According to r²SCAN, AlCaGa<sub>4</sub> (P6/mmm, no. 191) has a unscreened plasma energy of free electrons of 7.63 eV, a least unscreened plasma energy over polarisations of 5.16 eV, a lowest plasmon of 13.60 eV, a plasmonic quality −ε1/ε2 at 633 nm of 0.71, a sunlight absorbed by an opaque piece of 23 % and a daylight through a 10 nm film of 13 %.
At the r²SCAN+rVV10 level, La<sub>6</sub>SbSe<sub>3</sub>Sn<sub>2</sub> (C2/m, no. 12) shows a mean Bader basin volume (La) of 24.4 Å³, a mean Bader basin volume (Sn) of 43.2 Å³, a mean Bader basin volume (Sb) of 42.9 Å³ and a mean Bader basin volume (Se) of 35.4 Å³.